We ran r²SCAN on Lu3B5O12 (space group Pmna) and found that its mean Bader basin volume (Lu) is 11.3 Å³, its mean Bader basin volume (B) is 1.2 Å³ and its mean Bader basin volume (O) is 11.7 Å³.

When tetragonal ZrOS (space group P4/nmm, No. 129) is calculated with r²SCAN, the mean Bader basin volume (Zr) is 10.8 Å³, the mean Bader basin volume (O) is 10.2 Å³ and the mean Bader basin volume (S) is 20.4 Å³.

We ran r2SCAN+rVV10 on triclinic C10H16ClN2S4Sb (space group P-1, No. 2) and found that its mean Bader basin volume (N) is 10.8 Å³, its mean Bader basin volume (H) is 6.4 Å³, its mean Bader basin volume (Sb) is 23.4 Å³, its mean Bader basin volume (C) is 8.4 Å³, its mean Bader basin volume (S) is 28.0 Å³ and its mean Bader basin volume (Cl) is 33.1 Å³.

We ran r²SCAN on Cu2C2N3H2Cl2 (space group Imma) and found that its mean Bader basin volume (Cu) is 13.2 Å³, its mean Bader basin volume (C) is 8.4 Å³, its mean Bader basin volume (N) is 12.1 Å³, its mean Bader basin volume (H) is 5.6 Å³ and its mean Bader basin volume (Cl) is 27.1 Å³.

We ran r²SCAN on C15 Pt2Yb and found that its mean Bader basin volume (Yb) is 15.1 Å³ and its mean Bader basin volume (Pt) is 20.1 Å³.

We ran r²SCAN on Sc5IrAg4 (space group P4/mmm) and found that its mean Bader basin volume (Sc) is 11.5 Å³, its mean Bader basin volume (Ir) is 27.0 Å³ and its mean Bader basin volume (Ag) is 26.8 Å³.

We ran r²SCAN on monoclinic Ga2MgO4 (space group Cm, No. 8) and found that its mean Bader basin volume (Mg) is 4.5 Å³, its mean Bader basin volume (Ga) is 7.7 Å³ and its mean Bader basin volume (O) is 12.8 Å³.

We ran r²SCAN on Y2Mg3Fe2 (space group Cmmm) and found that its mean Bader basin volume (Y) is 17.9 Å³, its mean Bader basin volume (Mg) is 23.6 Å³ and its mean Bader basin volume (Fe) is 25.6 Å³.

When trigonal GaYbLiF6 (space group P-31c, No. 163) is calculated with r²SCAN, the mean Bader basin volume (Li) is 2.9 Å³, the mean Bader basin volume (Yb) is 15.4 Å³, the mean Bader basin volume (Ga) is 6.5 Å³ and the mean Bader basin volume (F) is 14.5 Å³.

We ran r²SCAN on Sc2GaS4 (space group Fd-3m) and found that its mean Bader basin volume (Sc) is 10.3 Å³, its mean Bader basin volume (Ga) is 13.7 Å³ and its mean Bader basin volume (S) is 27.3 Å³.

We ran r²SCAN on rhombohedral FrBe2BO3F2 (space group R32, No. 155) and found that its mean Bader basin volume (Fr) is 40.4 Å³, its mean Bader basin volume (Be) is 1.4 Å³, its mean Bader basin volume (B) is 1.7 Å³, its mean Bader basin volume (O) is 15.6 Å³ and its mean Bader basin volume (F) is 16.6 Å³.

When NH4Cu(HSeO3)2Cl (space group Pnma) is calculated with r2SCAN+U, the mean Bader basin volume (N) is 15.7 Å³, the mean Bader basin volume (H) is 2.3 Å³, the mean Bader basin volume (Cu) is 10.5 Å³, the mean Bader basin volume (Se) is 16.0 Å³, the mean Bader basin volume (Cl) is 33.6 Å³ and the mean Bader basin volume (O) is 15.1 Å³.